Computed values

DFT-r2SCAN gives H_O (one H on an O site) in amorphous Al-Sn-Zn oxide with Al:Sn:Zn = 1:2:4 (total charge +1, r(Sn–H) = 1.78 Å, r(H···O) = 2.61 Å to the nearest O) (remark: a learned potential made the glass; this method's wavenumbers just missed their lab check) a highest harmonic vibrational frequency of H of 1651 cm⁻¹ and a Bader atomic charge of H of -0.44 e.